Simulation summary

Task: estimate the r2SCAN ΔSCF result for a Zn atom (neighbours O at 1.94, 1.97, 1.99, 2.18 and 2.34 Å; nearest metal In at 3.12 Å) in amorphous In-Ga-Zn-O (In:Ga:Zn = 4:1:1) (non-defective cell, melt-quench realization 4) (remark: not checked against measurements; a learned potential made the glass).
Answer: Zn 2p BE shift vs. mean Zn BE of the defect-free film -0.18 eV

Task: estimate the DFT-r2SCAN result for an O atom (bonded to 2 In and 1 Ga; 3.11 Å from the defect) at interstitial H (charge -1; as a hydroxyl; nearest metals In at 2.6 Å, In at 2.6 Å, In at 2.8 Å, Zn at 3.1 Å and In at 3.2 Å) in amorphous In-Ga-Zn oxide (In:Ga:Zn = 2:2:1) (remark: such values missed their lab check; a learned potential made the glass; metals trap two of the electrons, and in HSE06 such forms are almost never as stable as charge +1; includes a lasting rearrangement of the glass).
Answer: ¹⁷O quadrupolar coupling constant C_Q 3.49 MHz and quadrupolar asymmetry 0.53